Simulation summary

| crystal | space group | system | functional | remark | result |
|---|---|---|---|---|---|
| Ta(NtBu)(NEt2)3 adsorbed on bare Pt(111) | - | coverage 0.60 per nm², intact | vdW-DF2 | - | shortest interfacial Ta-Pt bond, adsorbate Ta to substrate Pt 2.88 Å |
| SiO2/Si3N4 interface | - | N atom (bonded to 1 B at 1.50 Å and 2 Si at 1.75 to 1.78 Å; bonded to the added B; 5.2 Å into the amorphous Si3N4 from the interface) at a Si dangling bond (backed by three N) with B in place of the Si (charge 0; 6.6 Å into the amorphous Si3N4 from the interface) in a stack | HSE06 hybrid DFT | one small model of the interface | ground-state IAO charge of N -0.93 e |
| polar orthorhombic (Pca21) HfO2 with Ce on 12.5% of the cation sites | - | (001) film at -2% biaxial strain, one quasi-random Hf28Ce4O64 cell, uniform polarization reversal through the tetragonal structure | DFT (PBEsol) | the same calculation in r2SCAN+rVV10 missed its lab check; real films switch at far lower fields | intrinsic coercive field from max. dE/dP along the path, forward switching 13.3 MV/cm; Ec (intrinsic, max. path slope, backward) 12.6 MV/cm |
| slab of Pca2_1 Hf0.5Zr0.5O2(111) in contact on both sides with the (111) surface of short-circuited iridium electrodes | - | 6 cation planes thick, ordered alloy, fcc Ir strained to fit the film, abrupt single-domain model, polarization counted from cubic fluorite, with 1/2 O removed for each outermost cation at its top interface, polarized away from the top interface, at the interface that the polarization points away from | r²SCAN+rVV10 | not checked against measurements | number of contacts from film O to electrode Ir, normalized by interface area 4.4 per nm²; shortest O(film)–Ir(electrode) distance 2.08 Å; average O(film)–Ir(electrode) contact distance 2.15 Å; number of contacts from film Hf to electrode Ir, normalized by interface area 15.5 per nm²; shortest Hf(film)–Ir(electrode) distance 2.72 Å; average Hf(film)–Ir(electrode) contact distance 3.17 Å |
| gaseous WCp(CO)2(NO) | - | name: dicarbonyl(cyclopentadienyl)(nitrosyl)tungsten | G0W0@ωB97X-D3(BJ)//ωB97X-D3(BJ) | not checked against measurements | vertical ionization energy from occupied level 1 (counted from the HOMO, degenerate levels as one) 7.7 eV; vertical ionization energy from occupied level 2 (counted from the HOMO, degenerate levels as one) 8.1 eV; vertical ionization energy from occupied level 3 (counted from the HOMO, degenerate levels as one) 8.3 eV; vertical ionization energy from occupied level 4 (counted from the HOMO, degenerate levels as one) 10.2 eV; vertical ionization energy from occupied level 5 (counted from the HOMO, degenerate levels as one) 13.8 eV; vertical ionization energy from occupied level 6 (counted from the HOMO, degenerate levels as one) 14.0 eV |
| amorphous oxide of In and Zn in the atomic ratio 2:1 | - | O atom (neighbours Zn at 1.91 Å (which has 5 O), Zn at 1.92 Å (4 O), In at 2.24 Å (4 O); 3.1 Å from the defect) at an O vacancy (charge 0; the missing O was bonded to 3 In; nearest metals In at 1.3 Å, In at 1.7 Å, In at 3.4 Å, Zn at 3.5 Å and In at 3.5 Å) | r2SCAN meta-GGA | not checked against measurements; a learned potential made the glass; the structure isn't a minimum in HSE06; it may ionize in a larger cell; includes a lasting rearrangement of the glass; with the core hole its sign may differ | initial-state chemical shift of the O 1s binding energy from its mean in the defect-free film -0.61 eV; ΔEB(O 1s, initial state) with respect to the same site in the defect-free cell -0.73 eV |
| monoclinic HfO2 | P21/c | Zr on Hf's site next to interstitial Cu, charge +2, spin 1/2, about C1 symmetry, nucleus: Hf with 7 O at 2.04 to 2.23 Å and 1 Cu at 2.55 Å, 2.55 Å from the atom with the most spin, the lower in isotropic coupling's size of 2 such | HSE06 hybrid DFT | hardly checked against measurements for such a metal; the isotropic part lacks core polarization | isotropic component of the ¹⁷⁷Hf hyperfine tensor -5.48 MHz; dipolar ¹⁷⁷Hf hyperfine coupling constant T (A∥ = a_iso + 2T) -0.31 MHz |
| A-type La2O3 | - | Sc(La), charge -1, spin 1/2, about Cs symmetry, nucleus: La with 7 O at 2.36 to 2.84 Å, 5.34 Å from the atom with the most spin | DD-PBE0 on HSE06 geometries | the cell is far too small for this state | net unpaired spin inside the atomic Voronoi polyhedron 0.061 electrons |
| Ga interstitial near the amorphous Al2O3/amorphous InGa3Zn2O8 interface | - | 6.7 Å into the amorphous InGa3Zn2O8 from interface 1, bonded to 5 O at charge +3, Fermi level at the VBM of amorphous InGa3Zn2O8, against α-Ga | HISS | one site in one model; includes a wider rearrangement of the stack; the defect moves or rebonds away from this site; not converged with the cell's size; a hybrid's energy for a metal is a doubtful reference; not checked against measurements | defect formation energy in charge state +3 -10.17 eV |
| amorphous indium gallium zinc oxide with an atomic ratio of In:Ga:Zn = 5:1:3 | - | O atom (bonded to 2 In and 1 Zn; 2.90 Å from the defect) at an O vacancy holding one H (charge -1; as H on metal; the missing O was bonded to 4 In; nearest metals In at 1.7 Å, In at 1.8 Å, In at 2.2 Å, In at 2.4 Å and Zn at 3.2 Å) | r2SCAN meta-GGA | not checked against measurements; a learned potential made the glass; it may ionize in a larger cell; metals trap two of the electrons, and in HSE06 such forms are almost never as stable as charge +1; without the cell's charged background, about 0.2 eV higher per unit of positive charge; with the core hole its sign may differ | initial-state chemical shift of the O 1s binding energy from its mean in the defect-free film -0.14 eV; ΔEB(O 1s, initial state) with respect to the same site in the defect-free cell -0.06 eV |
| wurtzite BeO | P6_3mc | H(i)-B(Be), charge -4, C1 symmetry | PBEsol at r²SCAN's lattice | the structure may be metastable in r2SCAN | B–H bond length at the defect 1.174 Å |
| cation-anion co-doped Hf0.5Zr0.5O2 (La on 6.25% of metal sites, Cl on 3.12% of anion sites) in the antipolar orthorhombic Pbca phase | - | stress-free, one quasi-random Hf15Zr15La2O62Cl2 cell | HSE06 on r²SCAN+rVV10 geometries | not checked against measurements | relative energy with respect to the ferroelectric Pca2_1 phase -13.3 meV per formula unit |
| CH3CH(CH2)CH3* → CH3C(CH2)CH3* + H* step on Al-terminated D0₂₃-ZrAl3(110) | - | - | harmonic transition-state theory on rev-vdW-DF2 | this method missed its lab check on barriers | log10 of the forward rate coefficient in s⁻¹ at 200 °C 4.3; log10 of the forward rate coefficient in s⁻¹ at 300 °C 5.8; log10 of the forward rate coefficient in s⁻¹ at 400 °C 6.8; log10(k_rev/s⁻¹) at 300 °C, per site at unit coverages 6.5 |
| hexagonal NTa | P-62m | Hf solute, rich limits set by the pure elements or spontaneous vacancies, ignoring other compounds | PBEsol on r²SCAN geometries | the same calculation in r2SCAN missed its lab check; may not be converged with the cell's size; this route is in doubt | equilibrium activation energy Q for diffusion via Ta vacancies in the Ta-rich limit, measured from its lowest-energy site 6.81 eV; equilibrium activation energy for diffusion by the Ta vacancy mechanism, relative to its most stable site (N-rich limit) 4.13 eV |
| Ge–N bond scission in GeF3-NH2 (oxidized Ge nitride surface cluster) by aqueous HF in the presence of H3O⁺ | - | 3 further explicit waters, etchant at 1 mol/L, its parts already together, an alternative to the lowest path found, associative path | ωB97M-V/SMD//B3LYP-D4 | this method missed its lab check; rough, as a constrained structure stands in for a saddle | Gibbs free energy barrier at 25 °C (largest rise from the reactants or any preceding minimum) 97.2 kJ mol⁻¹ |
| bare Rh(111) substrate | - | ordered monolayer of the amine C10H6F17N (R-NH2 → RNH2*, R = 1H,1H,2H,2H-perfluorodecyl) | rev-vdW-DF2 | this kind of calculation missed its lab check | surface density that minimises the energy per adsorbed molecule (2.3, 2.68 and 3.22 compared) 2.68 molecules/nm² |
| amorphous In-Ga-Zn oxide (In:Ga:Zn = 5:1:6) | - | O atom (bonded to 1 In and 3 Zn; 3.37 Å from the defect) at an O vacancy holding one H (charge -1; as H on metal; the missing O was bonded to 3 In and 1 Zn; nearest metals Zn at 1.7 Å, In at 1.9 Å, In at 2.7 Å, Zn at 3.1 Å and In at 3.2 Å) | r2SCAN meta-GGA | such values missed their lab check; a learned potential made the glass; metals trap two of the electrons, and in HSE06 such forms are almost never as stable as charge +1 | C_Q (e²qQ/h) of ¹⁷O -1.87 MHz; asymmetry parameter η of the electric field gradient tensor 0.82 |
| gaseous SiMe2(SMe) | - | name: (methanethiolato)dimethylsilicon | binary-encounter-Bethe (BEB) theory on G0W0 levels//ωB97X-D3(BJ) | not checked against measurements | electron ionization (EI) cross-section peak energy 64 eV |
| clean Si(001) 2×1 | - | reaction H2S(g) → SH* + H* (dissociative adsorption) at facing atoms of two dimer rows (bare Si and bare Si), 2.36 nm² cell | transition-state theory on RPBE//r²SCAN+rVV10 | r2SCAN+rVV10 missed its lab check on barriers; a state with two lone dangling bonds may have a lower, spin-polarized form | log10 of the rate constant in s⁻¹ from the adsorbed state at 400 °C 11.4; log10 of the rate constant in s⁻¹ from the adsorbed state at 600 °C 11.7; log10 of the rate constant in s⁻¹ from the adsorbed state at 800 °C 11.9; log10 of the rate constant in s⁻¹ from the adsorbed state at 1000 °C 12.0 |
| amorphous oxide of Ga and Zn in the atomic ratio 5:1 | - | O atom (bonded to 2 Ga and 1 Zn; to 3 Ga and 1 Zn without the defect; 3.80 Å from the defect) at an O vacancy holding two H (charge 0; as two H on metals; the missing O was bonded to 3 Ga; nearest metals Ga at 1.9 Å, Ga at 2.1 Å, Ga at 2.6 Å, Ga at 3.0 Å and Ga at 3.4 Å) | r2SCAN meta-GGA | not checked against measurements; a learned potential made the glass; with the core hole its sign may differ | initial-state chemical shift of the O 1s binding energy from its mean in the defect-free film 0.24 eV; ΔEB(O 1s, initial state) with respect to the same site in the defect-free cell -0.13 eV |
| Ge dangling bond bonded to two Si atoms and one Ge atom near the interface between SiO2 and fully relaxed Si0.5Ge0.5(001) | - | 0.5 Å into the Si0.5Ge0.5 from interface 2, total charge +1, reaction: Ge-H + H in a bond of the channel → bare Ge + H2 | r2SCAN meta-GGA | one path at one site in one model; the reactants have a lower arrangement; only H's modes are counted; the same calculation in HSE06 missed its lab check | ZPE correction to the forward barrier (H) -0.103 eV; zero-point correction to the forward migration or reaction barrier for ²H -0.073 eV; zero-point contribution to the barrier of the back reaction with hydrogen -0.089 eV; zero-point shift of the backward barrier, ²H -0.063 eV; ZPE correction to the reaction energy (H) -0.014 eV; ΔE_ZPE (reaction, D) -0.010 eV |
| slab model of the antipolar orthorhombic Pbca ZrO2 (100) surface (free-standing, 6 cation layers) | - | indexed on a 10.1 × 5.3 × 5.1 Å cell, at -3% biaxial strain, bare | r²SCAN+rVV10 | not checked against measurements; it may have no barrier to the lower form; only metastable | CN_eff (cation layer 1 from the higher-E_vac side) 4.8; CN_eff (cation layer 2 from the higher-E_vac side) 5.6; CN_eff (cation layer 3 from the higher-E_vac side) 6.9; CN_eff (cation layer 4 from the higher-E_vac side) 6.9; CN_eff (cation layer 5 from the higher-E_vac side) 5.9; CN_eff (cation layer 6 from the higher-E_vac side) 5.0 |
| amorphous indium gallium zinc oxide with an atomic ratio of In:Ga:Zn = 2:1:1 | - | O atom (bonded to 3 In and 1 Zn; 3.25 Å from the defect) at an O vacancy (charge 0; the missing O was bonded to 3 In and 1 Zn; nearest metals Zn at 1.5 Å, In at 2.1 Å, In at 2.1 Å, In at 2.6 Å and In at 3.5 Å) | r2SCAN meta-GGA | such values missed their lab check; a learned potential made the glass; it may ionize in a larger cell | C_Q (e²qQ/h) of ¹⁷O 2.83 MHz; asymmetry parameter η of the electric field gradient tensor 0.62 |
| aqueous conversion of [Mg(C4H5O6)(H2O)5]⁺ (octahedral, singlet, ligand bound by 1 carboxyl O, protonated at alcohol O ×2 and carboxyl O) to [Mg(C4H5O6)(H2O)3]⁺ (octahedral, singlet, ligand bound by 1 alcohol OH and 2 carboxyl O, protonated at alcohol O, carboxyl O and coordinated alcohol O) | - | balanced by liquid water; ligand, in any protonation state: L-tartrate | r²SCAN-D4/SMD//B3LYP-D4 with no outer waters | not checked against measurements | ΔG°(25 °C) 5.7 kJ mol⁻¹ |
| bulk BAs (F-43m) in which O substitutes for 3.12% of the As (N_O = 1.1×10²¹ cm⁻³) | - | periodic array of neutral dopants, at the undoped r2SCAN lattice, site symmetry mm2, no spin-orbit coupling | LAK on r²SCAN geometries | not checked against measurements; another form is close in energy, and other methods may prefer it | VBM shift upon doping, with host-core alignment -0.082 eV; Bloch spectral weight of the VB edge 73 %; O-projected weight of the valence-band edge 2.7 %; energy of the minority-spin valence band edge relative to the majority-spin edge -0.012 eV |
| aqueous reaction of HF2⁻ and NH4⁺ with Si(NHSiH3)(NH2)2-NH2 (a model cluster for Si3N4) that breaks the Si–N bond | - | 3 further explicit waters, etchant at 1 mol/L, its parts already together, an alternative to the lowest path found, associative path | ωB97M-V/C-PCM//B3LYP-D4 | this method missed its lab check; ωB97M-V's Si-N barriers are far below those from measured etch rates | Gibbs free energy barrier at 25 °C (largest rise from the reactants or any preceding minimum) 40.3 kJ mol⁻¹ |
| bare WC(0001), ending in W | - | ordered monolayer of the amine C10H6F17N (R-NH2 → RNH2*, R = 1H,1H,2H,2H-perfluorodecyl), 2.73 molecules per nm², 1 per cell | rev-vdW-DF2 | this kind of calculation missed its lab check; such changes were mostly too negative | work function shift ΔΦ on coating -1.22 eV |
| a free-standing (-111) film of 6 cation layers cut from monoclinic (P21/c) Hf0.5Zr0.5O2 | - | Hf and Zr in alternate planes, with 2 H2O taken up on each face, doped with 1 Ge for Hf per 44 Å² cell, dopants in the second cation layer at the face with the higher vacuum level before doping | LDA on r²SCAN+rVV10 geometries | not checked against measurements; sensitive to the arrangement of H | vacuum-level step of the doped film minus that of the undoped film (each as the originally higher-level face minus the other) 0.01 eV |
| θ-Al2O3 | C2/m | Zn(i), in the lowest form on its migration path | r2SCAN meta-GGA | not checked against measurements | algebraically smallest eigenvalue of Pij, the elastic dipole tensor, in the +2 charge state with EF at the valence-band edge (positive if the crystal expands) 5.7 eV; P2 (principal elastic dipole components ordered P1 ≤ P2 ≤ P3, positive = expansive), q = +2, EF = E_VBM 18.5 eV; largest principal value of the elastic dipole tensor in charge state +2 with the Fermi level at the VBM (positive for lattice expansion) 28.1 eV |
| rutile (O2Ti) | - | H(i)-Mg(Ti), charge 0, spin 1/2, about C1 symmetry, nucleus: O with 3 Ti at 1.95 to 1.97 Å, 2.73 Å from the atom with the most spin | HSE06 hybrid DFT | this charge is never the stable one | smallest-magnitude principal value of the ¹⁷O hyperfine tensor -2.00 MHz; ¹⁷O principal hyperfine coupling constant (middle by magnitude) -2.24 MHz; largest-magnitude principal value of the ¹⁷O hyperfine tensor -17.4 MHz; core spin-polarisation contribution to A_iso(¹⁷O) 4.15 MHz |
| second intermediate in the aqueous cleavage of the Ge-Ge bond of Ge(GeH3)(OH)2-GeH3 (a cluster model of germanium) by HF2⁻ | - | 4 further explicit waters, etchant at 1 mol/L, associative path; at this point: with the bond broken and a new group on the center | ωB97M-V/SMD//B3LYP-D4 | - | IAO atomic charge at the Ge centre 1.38 e; IAO partial charge of the leaving germanium atom -0.38 e; bond order (Wiberg) of the new Ge–F linkage 0.60 |
| amorphous indium gallium zinc oxide with an atomic ratio of In:Ga:Zn = 2:3:1 | - | Ga atom (with a share of the trapped electrons; neighbours O at 1.87, 1.90 and 1.94 Å; nearest metal Ga at 2.44 Å; 1.76 Å from the defect) at an O vacancy (charge 0; the missing O was bonded to 1 In and 2 Ga; nearest metals Ga at 1.7 Å, Ga at 1.8 Å, In at 2.6 Å, In at 3.2 Å and Zn at 3.5 Å) | HSE06 ΔSCF on r²SCAN geometries | not checked against measurements; a learned potential made the glass | Ga 2p binding energy relative to the average for gallium in the defect-free film -0.46 eV |